Simulation summary

PET-OMat-S (machine-learned potential) gives ZrNbCAs (P-3m1, #164) an elastic modulus C44 of 144.4 GPa, a Poisson's ratio ν_H in the Hill approximation of 0.246, a v_L (polycrystal) of 6.689 km/s, a polycrystalline shear wave velocity of 3.881 km/s and an elastic Debye temperature θ_D of 514.6 K. r²SCAN predicts that a neutral Mg vacancy in MgPd2Ga (P4/mmm) (32-atom cell) has a density of states N(E) averaged over approximately E_F ± 0.4 eV of 0.362 states/eV per atom. PET-MAD-S 1.6 (machine-learned potential) predicts that Cd4ZnTe5 (Cm) (remark: without LO-TO splitting) has an ω_max(Γ) of 172 cm⁻¹. GGA-PBEsol predicts that HfSc2PdCu2Zn3 (Amm2, #38) has a cell volume per atom of 15.9 Å^3/atom. r2SCAN+D3(BJ)-ATM predicts that Se substituting for Cl (site 1 of 2) in KNa2YCl6 (R3) (1 in 18) has a net spin magnetic moment per cell of 1 Bohr magnetons and a max. atomic spin moment m_s of 0.712 Bohr magnetons. vdW-DF3-opt2 predicts that Y10FeNiTe8 (P4/m, #83) has a cell volume per atom of 27.7 Å^3/atom. r²SCAN gives a (100)-oriented surface of BaAgGa3 (I4mm, #107) (slab thickness = 4.5 Å) a γ_surf of 0.79 J/m². r²SCAN gives MoRu6Al5 (Immm) an a of 4.250 angstrom, a b-axis lattice constant of 6.004 angstrom, a cell parameter along the c axis of 12.72 angstrom, a crystallographic density D_x of 8.569 g cm⁻³, an average nearest-neighbor distance of 2.592 angstrom and a shortest interatomic distance d_min of 2.588 angstrom. GGA-PBEsol gives a (10-10) thin film of VAl5 (approximately 13 Å in thickness, {11-20}-oriented in the parent hexagonal frame, indium in place of the outermost aluminum) a density of states N(E) averaged over approximately E_F ± 0.2 eV of 0.598 states/eV per atom, a spin polarisation in the vicinity of the Fermi level of -2.53 % and a max. atomic spin moment m_s of 2.108 Bohr magnetons. r²SCAN predicts that a (001) thin film of NbV2Ga2 (film thickness ca. 10 Å, Miller indices {110} in the underlying tetragonal lattice, W substitution at the outermost V positions) (remark: doubtful: the cells may be in different spin or electronic states, so their differences needn't come from the stated change) has a density of states N(E) averaged over approximately E_F ± 0.2 eV of 0.884 states/eV per atom. HSE gives a neutral titanium-on-ruthenium antisite (Ti_Ru) in Ti3RuPd4 (P4/mmm, #123) (32-atom supercell, elemental reference states) (remark: doubtful: it includes the strain energy of another functional's geometry) an E_f of 1.92 eV. HSE predicts that a neutral La vacancy (site 3 of 5) in La14YAl (P4/mmm) (32-atom cell) has a density of states N(E) averaged over approximately E_F ± 0.4 eV of 1.242 states/eV per atom. WC predicts that a neutral missing magnesium atom (v_Mg) (site 2 of 2) in Mg3CdF8 (Cmmm, #65) (24-atom supercell, elemental reference states) (remark: doubtful: it includes the strain energy of another functional's geometry) has an E_f of 12.51 eV. HSE predicts that a (10-10) thin film of AuBi (thickness of about 12 Å, with substitution of the outermost Bi by Pb) has a density of states N(E) averaged over approximately E_F ± 0.2 eV of 0.288 states/eV per atom. HSE predicts that a (110)-oriented surface of Ti8C2N3 (C2/m, #12) (slab thickness = 5.1 Å) has a density of states N(E) averaged over approximately E_F ± 0.2 eV of 0.522 states/eV per atom. r²SCAN gives a (11-20)-oriented surface of CuPbF6 (R-3, #148) (slab thickness = 10.8 Å) an electron affinity of 7.61 eV.